DFT results

Task: estimate the HSEsol result for a neutral Sc vacancy in La2Sc2Ge2N (I4/mmm) (35-atom cell).
Answer: electronic DOS in a window of about ±0.4 eV centered on the Fermi energy 0.359 states/eV per atom

Q: What does HSE06 give for iron on the iridium site (FeIr) (4-fold site) in orthorhombic Ca2Ir3PtSi4 (C222) (1 in every 9 substituted)?
A: The electronic DOS in a window of about ±0.4 eV centered on the Fermi energy is 0.352 states/eV per atom.

Q: What does HSE06 give for a (010) slab of MgLa2IrO6 (~8 Å thick)?
A: The net magnetization is 0.10 μ_B/atom.

Task: estimate the PBEsol result for chromium on the magnesium site (CrMg) in tetragonal MgAl2O4 (magnesium aluminum oxide) (I41/amd) (1 in every 4 substituted).
Answer: net spin magnetisation per cell 4 Bohr magnetons and maximum site-projected spin moment 3.501 Bohr magnetons

Q: What does vdW-DF3-opt2 give for chromium on the cobalt site (CrCo) in cubic Laves phase NbCo2 (1 in every 16 substituted)?
A: The electronic DOS in a window of about ±0.4 eV centered on the Fermi energy is 1.468 states/eV per atom.

Q: What does MS0 give for a neutral H interstitial in Cs3H2Br (P-3m1) (24-atom cell, from the pure elements) (remark: doubtful: it includes the strain energy of another functional's geometry)?
A: The formation energy E_f is 0.99 eV.

Task: estimate the HSE06 result for neutral hydrogen in an interstitial position (H_i) in monoclinic InSeS (P21/c) (24-atom host supercell).
Answer: calculated maximum gap around the Fermi energy 1.087 eV and calculated E_gap (HOMO-LUMO) 0.000 eV

Task: estimate the optB88-vdW result for a (010)-oriented orthorhombic Rh3GeBi2 surface (Cmc21) (d_slab = 10.1 Å) (remark: doubtful: it includes the strain energy of another functional's geometry).
Answer: specific surface energy 0.99 J m-2

Task: estimate the r2SCAN+rVV10+SOC result for phosphorus on the selenium site (PSe) (site 1 of 7) in trigonal Pt4SSe7 (P3m1) (1 in every 21 substituted).
Answer: electronic DOS in a window of about ±0.4 eV centered on the Fermi energy 0.176 states/eV per atom

Q: What does PBEsol give for a (101)-oriented tetragonal Mg2Au3Bi surface (P4/mmm) (d_slab = 9.5 Å)?
A: The specific surface energy is 1.00 J m-2.

Q: What does PBEsol give for a (001)-oriented cubic Ta4InSe4S4 surface (F-43m) (d_slab = 10.4 Å)?
A: The electronic DOS in a window of about ±0.2 eV centered on the Fermi energy is 0.317 states/eV per atom.

Q: What does r2SCAN give for neutral antisite aluminum on the barium sublattice (AlBa) in tetragonal BaAu2GaAl (I-4m2) (25-atom host supercell)?
A: The average displacement of first-nearest-neighbor atoms away from the defect site is 0.005 Å and the largest displacement magnitude among host-lattice atoms is 0.445 Å.

Task: estimate the LDA result for a (001)-oriented cubic CaTcF6 surface (Fm-3m) (d_slab = 8.3 Å).
Answer: electronic DOS in a window of about ±0.2 eV centered on the Fermi energy 1.903 states/eV per atom

Task: estimate the r2SCAN+rVV10 result for cadmium on the manganese site (CdMn) in tetragonal CsMnF4 (P4/n) (1 in every 4 substituted).
Answer: substitutional energy 2.62 eV

Task: estimate the PBEsol result for a neutral C vacancy in Zr3C2S (P63/mmc) (48-atom cell).
Answer: electronic DOS in a window of about ±0.4 eV centered on the Fermi energy 0.273 states/eV per atom

Q: What does r2SCAN give for MnNiSn4 (I422)?
A: The density is 8.186 g cm⁻³, the mean nearest-neighbour distance is 2.796 Å, the average bond length from Ni to its 10 closest atoms is 2.802 Å and the average bond length from Mn to its 10 closest atoms is 2.802 Å.